## bare Mo(110) surface, phenylphosphonic acid adsorbed, in-plane cell area 1.12 nm²
transition-state theory on r2SCAN+rVV10 results
Arrhenius activation energy of molecular desorption (250 °C): 4.30 eV
log10 of the prefactor of molecular desorption in s⁻¹ (250 °C): 20.1
log10 of the rate constant of molecular desorption in s⁻¹ (150 °C): -31.2
log10 of the rate constant of molecular desorption in s⁻¹ (250 °C): -21.4
log10 of the rate constant of molecular desorption in s⁻¹ (350 °C): -14.7
log10 of the rate constant of molecular desorption in s⁻¹ (450 °C): -10.0

## glassy HfO<sub>2</sub>, reaction Hf-O + NH3 → Hf-NH2 + H-O of one molecule with one Hf-O bond, for one 3.55 Å bond chosen for a low-energy transition state, attacked Hf bonded to 6 O, leaving O bonded to 3 Hf at 85°, 95° and 126° to that bond
r2SCAN+rVV10 results
remark: barely checked against measurements; a learned potential made the glass; other bonds change too; probably about 0.2 eV too low, to judge by coupled cluster on molecules; the search is unsure in glasses with a metal; the attacked bond doesn't fully break; counted from a lower form of the glass
transition-state energy (relative to the free gas and the empty glass): 0.60 eV

## initially bare RuAl(110), after adsorbing 12.0 H per nm², removal of one surface atom as AlH3(g), 1.00 nm² cell
r2SCAN+rVV10 results
remark: not checked against measurements; an upper bound; r2SCAN+rVV10's magnetism here may be an artefact
removal energy (at the easiest site found, with any ligands taken from the surface): 6.86 eV

## amorphous SiO<sub>2</sub> surface with an OH density of 4.1 nm⁻², Hf(NO3)4 adsorbed on a full inhibitor layer of (dimethylamino)trimethylsilane (bound by SiMe3(NMe2) + H* → SiC3H9* + C2H7N; 2.8 per nm²), less one molecule per cell,, A = 1.45 nm², P = 10 Pa
transition-state theory on optB88-vdW//r2SCAN+rVV10 results
remark: not checked against measurements; one patch of a glass that a learned potential made; the slab has a lower form; with estimated vibrations
log10 of the equilibrium fractional coverage by the intact molecule, ignoring reactions (250 °C): -5.3

## beta-Ga<sub>2</sub>O<sub>3</sub>, C–C defect pair (C<sub>O</sub>–C<sub>O</sub>), charge +2, on the O site with 3 Ga at 1.84 to 1.94 Å, atom: C with 1 C at 1.25 Å and 3 Ga at 2.01 to 2.31 Å, part of the defect
r²SCAN results
remark: leaves out electrons in basins with no nucleus
Bader charge of C (ground state): -0.11 e

## RhSi (Pnma), self-supporting film (orientation (001), thickness 0.64 nm), slab of 8 atomic layers cleaved to leave Si 0.93 Å above the underlying Rh plane on each face
PBEsol on rescaled r2SCAN geometries results
remark: this method missed its lab check on elements' work functions
work function: 4.88 eV

## *CH<sub>2</sub>CHCHCH<sub>2</sub> + *O → *CH<sub>2</sub>CHCHCH + *OH on Ru(10-11)
RPBE//rev-vdW-DF2 results
activation barrier from the separately adsorbed reactants: 1.31 eV

## antipolar orthorhombic (Pbca) Hf<sub>0.5</sub>Zr<sub>0.5</sub>O<sub>2</sub> where Ge occupies 3.12% of the cation sites and uncompensated vacancies occupy 3.12% of the O sites, zero external stress, random alloy modelled by one Zr<sub>16</sub>Hf<sub>15</sub>GeO<sub>62</sub> SQS
GGA-PBEsol results
remark: not checked against measurements
shortest edge of the pseudocubic cell: 4.997 Å
middle edge of the pseudocubic cell: 5.070 Å
longest edge of the pseudocubic cell: 5.235 Å